| Formula | Space group | Case | Method | Total spin population on the H atoms [electrons] | Total spin population on the Hf atoms [electrons] | Total spin population on the O atoms [electrons] | Total spin population on the Si atoms [electrons] | Total spin population on the Y atoms [electrons] |
|---|---|---|---|---|---|---|---|---|
| HfSiO4 | I41/amd | Y on Hf's site next to interstitial H, charge +1, spin 1/2, about C1 symmetry | PBEsol on HSE06 geometries | 0.00 | -0.02 | 1.03 | -0.01 | 0.00 |